First-principles data

Within DFT-HSE06, interstitial hydrogen near the SiO₂-on-Si₀.₅Ge₀.₅(001) interface, Si₀.₅Ge₀.₅ strained to Si (5.4 Å deep in the amorphous SiO₂ measured from interface #1, number of bonds: 1 to O for charge +1 e, 1 to Si for charge -1 e) (remark: one site in one model; this method missed its lab check) is found to have an isotropic H-1 hyperfine coupling of the atom with the most spin (charge state 0) of 1455.5 MHz.